InGaZnO4 in a low-density amorphous state at 4.75 g/cm³, O atom (bonded to 1 In, 1 Ga and 1 Zn at 1.83 to 2.06 Å), defect-free, quenched sample 1 / HSE06 on r2SCAN geometries (remark: such values missed their lab check; a learned potential made the glass) / ¹⁷O quadrupolar coupling constant C_Q: 5.27 MHz